Simulation summary

When Fe7Co4Pt3 in P4/mmm is calculated with PBE, the net spin moment is 2.02 μB per atom.

When CoAl (cobalt aluminide) in P6_3/mmc is calculated with MS2, the net spin moment is 0.37 μB per atom.

We ran r²SCAN on LiNbO3-type InFeO3 ((11-20) in-plane biaxial strain of -1%) (remark: not the ground state) and found that its net spin moment is 1.00 μB per atom.

When CoPt3Cu2 in P3m1 is calculated with PBEsol, the net spin moment is 0.38 μB per atom.

When CrBr2 (chromium dibromide) in C2/m (at 3 GPa) is calculated with rVV10 (remark: not the ground state), the net spin moment is 1.33 μB per atom.

We ran LDA on CuAlCr2Se6 in R3 and found that its net spin moment is 0.47 μB per atom.

We ran r²SCAN on SnCuSi2O6 in C2/c and found that its net spin moment is 0.10 μB per atom.

When Mn4Fe4CO in Pmmm is calculated with PBEsol, the net spin moment is 1.84 μB per atom.

When MoCo2Al in Fm-3m is calculated with LDA, the net spin moment is 0.42 μB per atom.

We ran PW91 on high-temperature hexagonal cesium trichlorocuprate(II) in P6_3/mmc and found that its net spin moment is 0.20 μB per atom.

We ran LDA on InVTe4 in P2/m (+2.25% biaxial strain in the (001) plane) and found that its net spin moment is 0.06 μB per atom.

We ran r²SCAN on CaMnSi in P4/nmm and found that its net spin moment is 0.77 μB per atom.

When BaYMnO4 in Pnma is calculated with r²SCAN, the net spin moment is 0.00 μB per atom.

When an atomically thin sheet of CrCl3 (chromium trichloride) (in-plane εxx = εyy = +2%) is calculated with PBEsol, the net spin moment is 0.75 μB per atom.

When BaCo2Si2 in P2_1/c is calculated with PBE, the net spin moment is 0.00 μB per atom.

We ran PBEsol on B2 MnZn ((001) in-plane biaxial strain of -3.6%) and found that its net spin moment is 0.00 μB per atom.